DFT results

formula; space group; functional; result
Ir6CuGa5; Cmmm; r²SCAN; maximum ρλ over the transport axes 18.7 ×10⁻¹⁶ Ω m²
Rb2PaPu2S6; C2/m; r2SCAN+rVV10; E_f -1.94 eV per atom
MgV4Rh5; P4/mmm; r²SCAN; bulk modulus K 197 GPa
ZrZn11; I41/amd; r²SCAN; "CIE 1976 lightness 83; a* (CIELAB colour) 0.00; color parameter b* -3; CIELAB chroma C* 3"
ThCu3Al2; Cmmm; r²SCAN; "ε2 at 0.5 eV excluding the intraband (Drude) term 55; ε2 at 0.75 eV excluding the intraband (Drude) term 38; ε2 at 1 eV excluding the intraband (Drude) term 34; ε2 at 1.25 eV excluding the intraband (Drude) term 31; ε2 at 1.5 eV excluding the intraband (Drude) term 31; ε2 at 2 eV excluding the intraband (Drude) term 26"
InGe2TaO8; I-4m2; r²SCAN; "B/G ratio 2.52; longitudinal wave velocity 7.01 km/s; transverse speed of sound 3.57 km/s; Debye velocity 4.00 km/s; T_Debye 529 K; minimum lattice thermal conductivity 1.6 W/(m·K)"
Ba4Sr15La; P4/mmm; r²SCAN; density of states at the Fermi energy 0.94 per eV per atom
Ba5Sn2Bi5; C2/m; r2SCAN+rVV10; "shortest Sn–Bi bond length 2.92 Å; Bi–Bi nearest-neighbor distance 3.28 Å; shortest Ba–Sn bond length 3.45 Å; shortest Ba–Bi bond length 3.51 Å"